Simulation summary

At the r2SCAN level, lithium tantalum oxide (Li7TaO6) (R3, No. 146) shows a κ_L along the highest-κ direction at 300 K (r2SCAN, BTE) of 4.65 W/m-K.